Within HSE06, Tl2TbYS4 [P2/m] (remark: 4f levels left out) is found to have a computed band gap of 2.06 eV.
Sr2BiAlSe5 [No. 36] was studied in r2SCAN+rVV10, where its volume per atom equals 27.3 Å³/atom.